compound, space group, case, theory, remark, result
the reaction AlCl2F* → AlClF* + Cl* on Al-terminated NiAl(100), -, -, r2SCAN+rVV10//rev-vdW-DF2, the same calculation in rev-vdW-DF2 missed its lab check, activation energy from the adsorbed reactant 0.30 eV; transition-state energy relative to the gas-phase reactant -2.69 eV
α-cristobalite SiO2(101) with 4.9 single silanols per nm², -, "reaction O-Co(iPr-amd)* + H2O + H2O → O-Co(OH)* + HiPr-amd + H2O (co-reactant's ligand exchange; following O-H* + Co(iPr-amd)2 → O-Co(iPr-amd)* + HiPr-amd; the grafted Co is bonded to one O and one OH of the surface; iPr-amd = N,N'-diisopropylacetamidinato), 1.63 nm² cell", rev-vdW-DF2//r2SCAN+rVV10, not checked against measurements; the reference surface isn't in its lowest form; the reference surface relaxed to a lower form, "E_ads of both co-adsorbed molecules before reaction (negative if bound) -1.18 eV; overall reaction energy, from separated reactants to separated products 0.72 eV; reaction energy excluding product desorption (separated reactants to adsorbed products) -1.27 eV; total desorption energy for the two gaseous byproducts 2.00 eV"
"monoclinic P21/c Hf0.5Zr0.5O2 with 3.12% Mg substitution on the cation sublattice and, on the O sublattice, 1.56% charge-compensating plus 1.56% uncompensated vacancies", -, "fully relaxed Zr16Hf15MgO62 supercell, one special quasi-random structure", PBEsol, not checked against measurements, "one third of the trace of the static dielectric tensor at fixed strain 19.2; tr(ε∞)/3 5.25; smallest principal static relative permittivity, strain-clamped 16.0; ε2^S (static, ε1^S ≤ ε2^S ≤ ε3^S, principal values) 20.0; largest eigenvalue of the static dielectric tensor at fixed strain 21.7"
gaseous PbOF2, -, name: difluorooxolead, binary-encounter-Bethe (BEB) theory on G0W0 levels//ωB97X-D3(BJ), "not checked against measurements; too low, as an outer core shell is left out", electron-impact total ionization cross section (TICS) at 12 eV 0.0231 Å²; electron-impact total ionization cross section (TICS) at 15 eV 0.462 Å²; electron-impact total ionization cross section (TICS) at 20 eV 1.92 Å²; electron-impact total ionization cross section (TICS) at 30 eV 4.21 Å²; electron-impact total ionization cross section (TICS) at 50 eV 6.46 Å²; electron-impact total ionization cross section (TICS) at 70 eV 7.26 Å²
"Ru(0001)-(2×2)-O (hcp hollow, 1/4 ML)", -, "band of the antisymmetric Ru-C stretch of CH bonded to two C and Ru (mixed with the skeletal bend at CH bonded to two C and Ru; the higher in wavenumber of 2 such; one mode per cell) at the reacting site after the step RuCp2 → C10H9Ru* + H* (RuCp2 dissociates at a C-H bond of a ring), slab model with a cell area of 1.0 nm²", PBEsol, the product may have lower forms, average bond length for the stretching mode 2.156 Å
monoclinic hafnium(IV) oxide, P2_1/c, "nearest-neighbor Y_Hf–Lu_Hf pair, most stable geometry for each charge state", DD-r2SCAN, the pair may not be bound; not checked against measurements, "lowest eigenvalue of the elastic dipole tensor in charge state -2, with the Fermi level at the VBM (positive for lattice expansion) 14.1 eV; intermediate principal double-force moment of the defect (elastic dipole, positive = expansive), charge -2, Fermi level at the top of the valence band 17.4 eV; maximum principal elastic dipole, charge -2, EF − E_VBM = 0 (positive for expansion) 24.3 eV"
additional iridium atom in an amorphous SiBCN matrix containing 8% hydrogen, -, "ensemble mean over amorphous models, lowest-energy site in each", r2SCAN+rVV10 on r2SCAN geometries, "not checked against measurements; the glass is a bond-switching model; the guest binds to a flaw of the glass in some cells; an electronic state is unsure; a charge between them is left out, as it didn't stay on the guest", transition level ε(1+/1−) measured from the VBM 0.99 eV
zinc-blende cadmium monosulfide, F-43m, Pb_Cd center, DD-RSH-CAM, -, "zero-phonon line energy E_ZPL for capture of an electron by the defect with charge +1 1.37 eV; Franck-Condon shift dFC for capture of an electron by a center of charge +1 0.46 eV; average phonon energy ⟨ħω⟩ for electron trapping at a defect of charge +1 33 meV; lower limit on the Huang–Rhys factor for electron capture by a center of charge +1 13.9; classical NMP barrier (e⁻ capture, initial charge state +1) 0.44 eV; peak emission energy Eem for electron capture at charge +1 (if radiative) 0.90 eV"